crystal, space group, theory, bulk modulus [GPa]
Mn3Ag, "Pm-3m, #221", r²SCAN, 85